{"compound": "amorphous SiO2 with 4.1 OH per 100 Å² of surface", "system": "dicarbonyl(methylcyclopentadienyl)(nitrosyl)molybdenum adsorbed on a full inhibitor layer of acetic acid (bound by AcOH + OH* → C2H3O2* + H2O; 3.4 per nm²), less one molecule per cell,, 1.45 nm² slab cell, gas phase at 10 Pa", "method": "transition-state theory on rev-vdW-DF2//r2SCAN+rVV10", "remark": "not checked against measurements; one patch of a glass that a learned potential made; the slab has a lower form; with estimated vibrations", "log10 of the fractional coverage of physisorbed or chemisorbed intact molecules in equilibrium with the gas at 250 °C, not counting reactions": -8.8}
{"compound": "bare (111) face of copper", "system": "reaction Ru(chd)(CO)3 → Ru(CO)3* + chd* (Ru(chd)(CO)3 = tricarbonyl(1,3-cyclohexadiene)ruthenium) at a full inhibitor layer of acetylacetone (enol) (bound by Hacac → C5H7O2* + ½ H2; 2.7 per nm²), less one molecule per cell,, lateral cell area: 1.48 nm²", "method": "r2SCAN+rVV10", "remark": "the inhibitors move aside, over an unknown barrier", "atoms-in-molecules (AIM) charge of the reacting Ru atom at the transition state [e]": 0.48}
{"compound": "amorphous HfO2 slab terminated by 6.7 F per nm²", "system": "reaction F* + HfCl4 → Cl* + HfFCl3 at a full inhibitor layer of aniline (bound by aniline → aniline*; 3.3 per nm²), less one molecule per cell,, 1.19 nm² slab cell, gas phase at 10 Pa", "method": "transition-state theory on rev-vdW-DF2//r2SCAN+rVV10", "remark": "not checked against measurements; one patch of a glass that a learned potential made; the slab has a lower form; with estimated vibrations", "Arrhenius Ea of the reaction from the adsorbed state at 250 °C [eV]": 0.08, "log10 of the forward rate constant from the adsorbed state (s⁻¹) at 250 °C": 12.4, "log10 of the rate constant of the reverse reaction in s⁻¹ at 250 °C": 4.7, "Ea for desorption of the gaseous product (Arrhenius, 250 °C) [eV]": 1.60, "log10 k_des (k_des in s⁻¹) for the gaseous product at 250 °C": 2.8, "log10 of the reactive sticking probability at 250 °C": 0.0}
{"compound": "bare Ru(10-10)", "system": "MoO2Cl2 adsorbed on a full inhibitor layer of (dimethylamino)trimethylsilane (bound by SiMe3(NMe2) → SiC5H14N* + ½ H2; 2.2 per nm²), less one molecule per cell,, 0.92 nm² cell", "method": "r2SCAN+rVV10", "remark": "not checked against measurements; r2SCAN+rVV10's magnetism here may be an artefact", "energy of molecular adsorption, with negative values meaning bound [eV]": -4.07}
{"compound": "a-Si3N4 with 4.3 NH2/nm² and 4.3 NH/nm²", "system": "reaction N-H* + Ru(EtCp)2 → N-Ru(EtCp)* + EtCpH (Ru(EtCp)2 = bis(ethylcyclopentadienyl)ruthenium) at a full inhibitor layer of phenol (bound by phenol → C6H5O* + H*; 1.7 per nm²), lateral cell area: 1.16 nm²", "method": "HSE06-D3(BJ)//r2SCAN+rVV10", "remark": "not checked against measurements; its edge-sharing tetrahedra may be unusually reactive; one patch of a glass that a learned potential made; the slab has a lower form", "saddle-point energy relative to the isolated reactants [eV]": 1.79, "ΔE‡ (from the adsorbed state) [eV]": 3.00, "change in transition-state energy due to the inhibitor (inhibited − uninhibited, most favorable site on each) [eV]": 0.12, "reaction energy from the separated reactants to the adsorbed products [eV]": 1.04, "net reaction energy with reactants and products at infinite separation [eV]": 1.81}
{"compound": "pristine (100) surface of TiN", "system": "MoCl5 adsorbed on a full inhibitor layer of butylamine (bound by BuNH2 → C4H10N* + ½ H2; 5.6 per nm²), less one molecule per cell,, 1.78 nm² slab cell, gas phase at 10 Pa", "method": "transition-state theory on r2SCAN+rVV10", "remark": "not checked against measurements; with estimated vibrations", "log10 of the fractional coverage of physisorbed or chemisorbed intact molecules in equilibrium with the gas at 400 °C, not counting reactions": 0.0}
{"compound": "amorphous Al2O3 with 7.2 OH per 100 Å² of surface", "system": "reaction O-H* + AsH3 → O-AsH2* + H2 (with that O pulled off the surface in the product's settled form, so that the unit has no bond to the surface), 1.11 nm² slab cell, gas phase at 10 Pa", "method": "transition-state theory on r2SCAN+rVV10", "remark": "this method missed its lab check on sticking probabilities; a lower path may exist; a product has no bond to the surface, and might desorb; includes a surface proton's move; one patch of a glass that a learned potential made; the slab has a lower form", "log10 of the net rate per site in s⁻¹ at 150 °C, ignoring competing reactions": -17.7, "log10 of the net rate per site in s⁻¹ at 250 °C, ignoring competing reactions": -14.3, "log10 of the net rate per site in s⁻¹ at 350 °C, ignoring competing reactions": -11.9, "log10 of the net rate per site in s⁻¹ at 450 °C, ignoring competing reactions": -10.2}
{"compound": "bare (110) face of tungsten", "system": "reaction [C6H5N]H* + SiH3(NSi2H6) → [C6H5N]SiH3* + disilazane at a full inhibitor layer of aniline (bound by aniline → C6H6N* + ½ H2; 2.7 per nm²), lateral cell area: 1.48 nm²", "method": "rev-vdW-DF2//r2SCAN+rVV10", "remark": "not checked against measurements; other bonds change too", "reaction energy from the separated reactants to the adsorbed products [eV]": -1.30, "net reaction energy with reactants and products at infinite separation [eV]": -0.72}
{"compound": "Si0.5Ge0.5(100) with Si–Ge dimers each carrying OH on the Si and H on the Ge, the OH alternating sides along the row", "system": "reaction O-[C3H9Si]* + MoCl5 → O-MoCl4* + [C3H9Si]Cl at a full inhibitor layer of (dimethylamino)trimethylsilane (bound by SiMe3(NMe2) + H* → SiC3H9* + C2H7N; 3.3 per nm²), less one molecule per cell,, lateral cell area: 1.22 nm²", "method": "optB88-vdW//r2SCAN+rVV10", "remark": "not checked against measurements; an electron may have moved between the precursor and the surface; one random arrangement of the alloy", "saddle-point energy relative to the isolated reactants [eV]": 1.08, "ΔE‡ (from the adsorbed state) [eV]": 2.39}
{"compound": "bare Mo(110)", "system": "reaction C8H17S* + H2 → OctSH + H* at a full inhibitor layer of 1-octanethiol (bound by OctSH → C8H17S* + ½ H2; 5.9 per nm²), 1.54 nm² cell", "method": "r2SCAN+rVV10", "remark": "this method missed its lab check on layers' densities and losses", "reaction energy from the separated reactants to the adsorbed products [eV]": 0.16, "net reaction energy with reactants and products at infinite separation [eV]": 2.83, "energy required to desorb the gaseous product [eV]": 2.67}